First-principles data

Compound & Symmetry & Method & Computed VBM–CBM gap [eV] \\
\hline
triclinic C$_8$H$_{12}$S$_4$ & #2 & HSE06+D3(BJ) & 2.71 \\